DFT results

At the DFT (PBEsol) level, rhombohedral KNbO3 shows a crystallographic density D_x of 4.659 g/cm3, a mean NN distance of 2.073 Å, a lattice parameter along the a axis of 5.657 Å, a c of 6.946 Å and a ⟨d⟩ from the K site to its 6 NNs of 2.792 Å. As measured, KNbO3 (distorted perovskite, Amm2) has a density of 4.62 g/cm³.
At the DFT (PBE) level, ScSn3Si4 (Pm-3m, #221) (-1.5% biaxial strain in the (001) plane) shows a crystallographic density D_x of 4.896 g/cm3, a mean NN distance of 2.773 Å, a shortest bond length from Sc to its first coordination sphere of 2.773 Å, a distance from Sc to its farthest first-shell neighbor of 2.831 Å and a relative change in the (001) interplanar spacing of 0.576 %.